Ta2Nb2CuAgAl10 (I4/mmm, No. 139), +2% biaxial strain in the (001) plane
functional: PBE
lattice parameter a: 5.592 Å
c-axis length: 17.05 Å
volumetric mass density: 6.162 g/cc
avg. NN distance rNN: 2.779 Å
min. Nb–1NN distance: 2.796 Å
maximum first-shell Nb–neighbour separation r_max: 2.970 Å